Y2O2(SO4) (C2/c): theory against experiment

Debye temperature
- lab: 360 K (powder, calorimetric, common value for Y, La and Eu compounds, +/-50 K, heat-pulse calorimetry)
- calculated, r²SCAN: 485 K